First-principles data

We ran DFT-r2SCAN on orthorhombic WCo$_{2}$Ir (Ama2, no. 40) and found that its worst-axis ρ$_{0λ}$ is 29.9 ×10⁻¹⁶ Ω m².

We ran DFT-r2SCAN on orthorhombic SrCa$_{2}$Al$_{2}$Ge$_{2}$ (Immm, no. 71) and found that its worst-axis ρ$_{0λ}$ is 304 ×10⁻¹⁶ Ω m².

We ran DFT-r2SCAN on tetragonal Er$_{5}$Pt$_{2}$Bi (I4/mcm, no. 140) and found that its worst-axis ρ$_{0λ}$ is 34.8 ×10⁻¹⁶ Ω m².

We ran DFT-r2SCAN on tetragonal PtGaSi (P4/nmm, no. 129) and found that its worst-axis ρ$_{0λ}$ is 15.5 ×10⁻¹⁶ Ω m².

We ran DFT-r2SCAN on Sr3Au2P4 (C2/m) and found that its worst-axis ρ$_{0λ}$ is 98.0 ×10⁻¹⁶ Ω m².

We ran DFT-r2SCAN on hexagonal CaAu$_{6}$Zn$_{2}$ (P6/mmm, no. 191) and found that its worst-axis ρ$_{0λ}$ is 13.7 ×10⁻¹⁶ Ω m².

When Zr2Ti3Nb2 (C2/m) is calculated with DFT-r2SCAN, the worst-axis ρ$_{0λ}$ is 15.6 ×10⁻¹⁶ Ω m² and the spin polarisation of the current is -4 %.

When orthorhombic MgCu$_{6}$Zn$_{5}$ (Cmmm, no. 65) is calculated with DFT-r2SCAN, the worst-axis ρ$_{0λ}$ is 9.88 ×10⁻¹⁶ Ω m².